First-principles data

According to r2SCAN+rVV10 shifted to the HSE06 gap, NH4Li(NH3)4PNH2S3·NH3 [P-1, #2] has a lowest photon energy with direct absorption coefficient α_dir ≥ 1 μm⁻¹ of 4.83 eV, a calculated excess of the optical onset over the energy gap of 0.35 eV, a lowest photon energy with direct absorption coefficient α_dir ≥ 10 μm⁻¹ of 5.46 eV, a direct absorption coefficient at 589 nm of 0.00 per μm and a limiting efficiency of a 0.5-micrometre-thick solar cell based on the direct absorption spectrum of 0.0 %. At the r2SCAN shifted to the HSE06 gap level, GdBiF6 [Amm2, #38] shows a lowest photon energy with direct absorption coefficient α_dir ≥ 1 μm⁻¹ of 6.56 eV, a calculated excess of the optical onset over the energy gap of 0.19 eV, a lowest photon energy with direct absorption coefficient α_dir ≥ 10 μm⁻¹ of 7.03 eV, a direct absorption coefficient at 589 nm of 0.00 per μm and a limiting efficiency of a 0.5-micrometre-thick solar cell based on the direct absorption spectrum of 0.0 %. At the r2SCAN shifted to the HSE06 gap level, CN [Pnnm, #58] shows a lowest photon energy with direct absorption coefficient α_dir ≥ 1 μm⁻¹ of 6.18 eV, a calculated excess of the optical onset over the energy gap of 0.97 eV, a lowest photon energy with direct absorption coefficient α_dir ≥ 10 μm⁻¹ of 6.57 eV, a direct absorption coefficient at 589 nm of 0.00 per μm and a limiting efficiency of a 0.5-micrometre-thick solar cell based on the direct absorption spectrum of 0.0 %. At the r2SCAN shifted to the HSE06 gap level, potassium tetrafluoroscandate [C2/m, #12] shows a lowest photon energy with direct absorption coefficient α_dir ≥ 1 μm⁻¹ of 9.03 eV, a calculated excess of the optical onset over the energy gap of 0.30 eV, a lowest photon energy with direct absorption coefficient α_dir ≥ 10 μm⁻¹ of 9.35 eV, a direct absorption coefficient at 589 nm of 0.00 per μm and a limiting efficiency of a 0.5-micrometre-thick solar cell based on the direct absorption spectrum of 0.0 %. At the r2SCAN+rVV10 shifted to the HSE06 gap level, Rb2ZrCl8 [C2/m, #12] shows a lowest photon energy with direct absorption coefficient α_dir ≥ 1 μm⁻¹ of 4.35 eV, a calculated excess of the optical onset over the energy gap of 0.19 eV, a lowest photon energy with direct absorption coefficient α_dir ≥ 10 μm⁻¹ of 4.51 eV, a direct absorption coefficient at 589 nm of 0.00 per μm and a limiting efficiency of a 0.5-micrometre-thick solar cell based on the direct absorption spectrum of 0.0 %. At the r2SCAN shifted to the HSE06 gap level, La10MgTi7O30 [P3, #143] shows a lowest photon energy with direct absorption coefficient α_dir ≥ 1 μm⁻¹ of 4.49 eV, a calculated excess of the optical onset over the energy gap of 0.68 eV, a lowest photon energy with direct absorption coefficient α_dir ≥ 10 μm⁻¹ of 4.85 eV, a direct absorption coefficient at 589 nm of 0.00 per μm and a limiting efficiency of a 0.5-micrometre-thick solar cell based on the direct absorption spectrum of 0.0 %. At the r2SCAN+rVV10 shifted to the HSE06 gap level, C16H13BrO2S [P-1, #2] shows a lowest photon energy with direct absorption coefficient α_dir ≥ 1 μm⁻¹ of 3.51 eV, a calculated excess of the optical onset over the energy gap of 0.11 eV, a lowest photon energy with direct absorption coefficient α_dir ≥ 10 μm⁻¹ of 3.55 eV, a direct absorption coefficient at 589 nm of 0.00 per μm and a limiting efficiency of a 0.5-micrometre-thick solar cell based on the direct absorption spectrum of 1.3 %. According to r2SCAN shifted to the HSE06 gap, TlGeF5 [C2/c, #15] has a lowest photon energy with direct absorption coefficient α_dir ≥ 1 μm⁻¹ of 5.97 eV, a calculated excess of the optical onset over the energy gap of 0.34 eV, a lowest photon energy with direct absorption coefficient α_dir ≥ 10 μm⁻¹ of 6.22 eV, a direct absorption coefficient at 589 nm of 0.00 per μm and a limiting efficiency of a 0.5-micrometre-thick solar cell based on the direct absorption spectrum of 0.0 %. At the r2SCAN+rVV10 shifted to the HSE06 gap level, Cs2SrH2Cl2 [I4/mmm, #139] shows a lowest photon energy with direct absorption coefficient α_dir ≥ 1 μm⁻¹ of 4.75 eV, a calculated excess of the optical onset over the energy gap of 0.01 eV, a lowest photon energy with direct absorption coefficient α_dir ≥ 10 μm⁻¹ of 5.41 eV, a direct absorption coefficient at 589 nm of 0.00 per μm and a limiting efficiency of a 0.5-micrometre-thick solar cell based on the direct absorption spectrum of 0.0 %. At the r2SCAN+rVV10 shifted to the HSE06 gap level, Cs4I3Br [Cmmm, #65] shows a lowest photon energy with direct absorption coefficient α_dir ≥ 1 μm⁻¹ of 5.02 eV, a calculated excess of the optical onset over the energy gap of 0.05 eV, a lowest photon energy with direct absorption coefficient α_dir ≥ 10 μm⁻¹ of 5.47 eV, a direct absorption coefficient at 589 nm of 0.00 per μm and a limiting efficiency of a 0.5-micrometre-thick solar cell based on the direct absorption spectrum of 0.0 %. According to r2SCAN+rVV10 shifted to the HSE06 gap, C19H12BrN [P-1] has a lowest photon energy with direct absorption coefficient α_dir ≥ 1 μm⁻¹ of 3.39 eV, a calculated excess of the optical onset over the energy gap of 0.03 eV, a lowest photon energy with direct absorption coefficient α_dir ≥ 10 μm⁻¹ of 3.41 eV, a direct absorption coefficient at 589 nm of 0.00 per μm and a limiting efficiency of a 0.5-micrometre-thick solar cell based on the direct absorption spectrum of 1.7 %. At the r2SCAN shifted to the HSE06 gap level, Ba2CuSn2F14 [C2/c, #15] shows a lowest photon energy with direct absorption coefficient α_dir ≥ 1 μm⁻¹ of 7.02 eV, a calculated excess of the optical onset over the energy gap of 1.75 eV, a lowest photon energy with direct absorption coefficient α_dir ≥ 10 μm⁻¹ of 7.76 eV, a direct absorption coefficient at 589 nm of 0.00 per μm and a limiting efficiency of a 0.5-micrometre-thick solar cell based on the direct absorption spectrum of 0.0 %. According to r2SCAN shifted to the HSE06 gap, Li5AlCl8 [Cmmm, #65] has a lowest photon energy with direct absorption coefficient α_dir ≥ 1 μm⁻¹ of 6.91 eV, a calculated excess of the optical onset over the energy gap of 0.13 eV, a lowest photon energy with direct absorption coefficient α_dir ≥ 10 μm⁻¹ of 8.27 eV, a direct absorption coefficient at 589 nm of 0.00 per μm and a limiting efficiency of a 0.5-micrometre-thick solar cell based on the direct absorption spectrum of 0.0 %. According to r2SCAN shifted to the HSE06 gap, double perovskite Sr2LuBiO6 has a lowest photon energy with direct absorption coefficient α_dir ≥ 1 μm⁻¹ of 3.90 eV, a calculated excess of the optical onset over the energy gap of 0.31 eV, a lowest photon energy with direct absorption coefficient α_dir ≥ 10 μm⁻¹ of 4.15 eV, a direct absorption coefficient at 589 nm of 0.00 per μm and a limiting efficiency of a 0.5-micrometre-thick solar cell based on the direct absorption spectrum of 0.1 %. According to r2SCAN shifted to the HSE06 gap, PrZr2F11 [Ibam, #72] (remark: 4f levels left out) has a lowest photon energy with direct absorption coefficient α_dir ≥ 1 μm⁻¹ of 8.63 eV, a calculated excess of the optical onset over the energy gap of 0.32 eV, a lowest photon energy with direct absorption coefficient α_dir ≥ 10 μm⁻¹ of 8.97 eV, a direct absorption coefficient at 589 nm of 0.00 per μm and a limiting efficiency of a 0.5-micrometre-thick solar cell based on the direct absorption spectrum of 0.0 %. According to r2SCAN+rVV10 shifted to the HSE06 gap, CsPbYBr6 [P312] has a lowest photon energy with direct absorption coefficient α_dir ≥ 1 μm⁻¹ of 4.86 eV, a calculated excess of the optical onset over the energy gap of 0.01 eV, a lowest photon energy with direct absorption coefficient α_dir ≥ 10 μm⁻¹ of 4.93 eV, a direct absorption coefficient at 589 nm of 0.00 per μm and a limiting efficiency of a 0.5-micrometre-thick solar cell based on the direct absorption spectrum of 0.0 %. At the r2SCAN shifted to the HSE06 gap level, Rb3GdSi2O7 [P63/mmc, #194] shows a lowest photon energy with direct absorption coefficient α_dir ≥ 1 μm⁻¹ of 6.04 eV, a calculated excess of the optical onset over the energy gap of 0.77 eV, a lowest photon energy with direct absorption coefficient α_dir ≥ 10 μm⁻¹ of 7.09 eV, a direct absorption coefficient at 589 nm of 0.00 per μm and a limiting efficiency of a 0.5-micrometre-thick solar cell based on the direct absorption spectrum of 0.0 %. At the r2SCAN shifted to the HSE06 gap level, Ca(AsF6)F [P-1, #2] shows a lowest photon energy with direct absorption coefficient α_dir ≥ 1 μm⁻¹ of 7.64 eV, a calculated excess of the optical onset over the energy gap of 0.25 eV, a lowest photon energy with direct absorption coefficient α_dir ≥ 10 μm⁻¹ of 8.85 eV, a direct absorption coefficient at 589 nm of 0.00 per μm and a limiting efficiency of a 0.5-micrometre-thick solar cell based on the direct absorption spectrum of 0.0 %. According to r2SCAN shifted to the HSE06 gap, Cs2Eu(CO3)2 [R-3m] has a lowest photon energy with direct absorption coefficient α_dir ≥ 1 μm⁻¹ of 3.14 eV, a calculated excess of the optical onset over the energy gap of 0.20 eV, a lowest photon energy with direct absorption coefficient α_dir ≥ 10 μm⁻¹ of 4.24 eV, a direct absorption coefficient at 589 nm of 0.00 per μm and a limiting efficiency of a 0.5-micrometre-thick solar cell based on the direct absorption spectrum of 3.0 %. At the r2SCAN+rVV10 shifted to the HSE06 gap level, C7H12INO [P-1, #2] shows a lowest photon energy with direct absorption coefficient α_dir ≥ 1 μm⁻¹ of 4.62 eV, a calculated excess of the optical onset over the energy gap of 0.05 eV, a lowest photon energy with direct absorption coefficient α_dir ≥ 10 μm⁻¹ of 6.25 eV, a direct absorption coefficient at 589 nm of 0.00 per μm and a limiting efficiency of a 0.5-micrometre-thick solar cell based on the direct absorption spectrum of 0.0 %. According to r2SCAN+rVV10 shifted to the HSE06 gap, BaMnS2 [Pnma, #62] has a lowest photon energy with direct absorption coefficient α_dir ≥ 1 μm⁻¹ of 3.21 eV, a calculated excess of the optical onset over the energy gap of 0.39 eV, a lowest photon energy with direct absorption coefficient α_dir ≥ 10 μm⁻¹ of 3.71 eV, a direct absorption coefficient at 589 nm of 0.00 per μm and a limiting efficiency of a 0.5-micrometre-thick solar cell based on the direct absorption spectrum of 3.0 %. According to r2SCAN+rVV10 shifted to the HSE06 gap, C24H20Cl2O2 [P-1, #2] has a lowest photon energy with direct absorption coefficient α_dir ≥ 1 μm⁻¹ of 3.64 eV, a calculated excess of the optical onset over the energy gap of 0.22 eV, a lowest photon energy with direct absorption coefficient α_dir ≥ 10 μm⁻¹ of 4.29 eV, a direct absorption coefficient at 589 nm of 0.00 per μm and a limiting efficiency of a 0.5-micrometre-thick solar cell based on the direct absorption spectrum of 0.7 %. According to r2SCAN shifted to the HSE06 gap, KSrNb2O6F [Immm] has a lowest photon energy with direct absorption coefficient α_dir ≥ 1 μm⁻¹ of 4.21 eV, a calculated excess of the optical onset over the energy gap of 0.81 eV, a lowest photon energy with direct absorption coefficient α_dir ≥ 10 μm⁻¹ of 4.42 eV, a direct absorption coefficient at 589 nm of 0.00 per μm and a limiting efficiency of a 0.5-micrometre-thick solar cell based on the direct absorption spectrum of 0.0 %. According to r2SCAN shifted to the HSE06 gap, BaGaNbO5 [C2/c, #15] has a lowest photon energy with direct absorption coefficient α_dir ≥ 1 μm⁻¹ of 4.76 eV, a calculated excess of the optical onset over the energy gap of 0.32 eV, a lowest photon energy with direct absorption coefficient α_dir ≥ 10 μm⁻¹ of 5.03 eV, a direct absorption coefficient at 589 nm of 0.00 per μm and a limiting efficiency of a 0.5-micrometre-thick solar cell based on the direct absorption spectrum of 0.0 %.